Si(111) with one H on each top Si atom, etch step (*Si)SiH2F → *SiH + SiHF(g) (SiHF leaving), 1.15 nm² slab cell; r2SCAN+rVV10; zero-point correction to the reaction energy (to the separated products): -0.12 eV